First-principles data

PBEsol run on ordered AlAs0.2Sb0.8 (space group Imm2, No. 44) (remark: without LO-TO splitting) finished: maximum zone-center phonon frequency (no LO-TO splitting) = 337 1/cm
PBEsol run on ordered VTa0.5Nb0.5O4 (space group Immm, No. 71) (remark: without LO-TO splitting) finished: maximum zone-center phonon frequency (no LO-TO splitting) = 701 1/cm
SevenNet-0 (machine-learned potential) run on Y2MgBaO5 (space group Immm, No. 71) (remark: without LO-TO splitting) finished: maximum zone-center phonon frequency (no LO-TO splitting) = 780 1/cm
PBEsol run on ordered In0.4Al0.6P0.6Sb0.4 (space group R3m, No. 160) (remark: without LO-TO splitting) finished: maximum zone-center phonon frequency (no LO-TO splitting) = 411 1/cm
PBEsol run on WNbTa2C2 (space group P3m1, No. 156) (remark: without LO-TO splitting) finished: maximum zone-center phonon frequency (no LO-TO splitting) = 672 1/cm
PBEsol run on Ti2CSb (space group P63/mmc) (remark: without LO-TO splitting) finished: maximum zone-center phonon frequency (no LO-TO splitting) = 612 1/cm
PET-OMat-S (machine-learned potential) run on Ag2SrTe2 (space group P-3m1, No. 164) (remark: without LO-TO splitting) finished: maximum zone-center phonon frequency (no LO-TO splitting) = 124 1/cm
MACE-MPA-0 (machine-learned potential) run on Nb2BaO6 (space group C2/m, No. 12) (remark: without LO-TO splitting) finished: maximum zone-center phonon frequency (no LO-TO splitting) = 796 1/cm
PBEsol run on Y2Fe2CSn2 (space group C2/m) (remark: without LO-TO splitting) finished: maximum zone-center phonon frequency (no LO-TO splitting) = 919 1/cm
PBEsol run on NaRbSe (space group P4/nmm, No. 129) (remark: without LO-TO splitting) finished: maximum zone-center phonon frequency (no LO-TO splitting) = 195 1/cm
SevenNet-l3i5 (machine-learned potential) run on Ag3Ba2Se2S2 (space group I4/mmm, No. 139) (remark: without LO-TO splitting) finished: maximum zone-center phonon frequency (no LO-TO splitting) = 333 1/cm
MACE-MPA-0+D3(BJ) (machine-learned potential) run on HgBa2O2Br2 (space group C2/m, No. 12) (remark: without LO-TO splitting) finished: maximum zone-center phonon frequency (no LO-TO splitting) = 539 1/cm
PBEsol run on ordered La2AsTe0.5S0.5 (space group Imma, No. 74) (remark: without LO-TO splitting) finished: maximum zone-center phonon frequency (no LO-TO splitting) = 200 1/cm
PBEsol run on Co2Sc3Si4 (space group C2/m, No. 12) (remark: without LO-TO splitting) finished: maximum zone-center phonon frequency (no LO-TO splitting) = 448 1/cm
PET-MAD-S 1.6+D3(BJ) (machine-learned potential) run on In3Al2As3Sb2 (space group Imm2) (remark: without LO-TO splitting) finished: maximum zone-center phonon frequency (no LO-TO splitting) = 347 1/cm
PET-OMat-S (machine-learned potential) run on CoFeTi2Sb2 (space group R3m, No. 160) (remark: without LO-TO splitting) finished: maximum zone-center phonon frequency (no LO-TO splitting) = 272 1/cm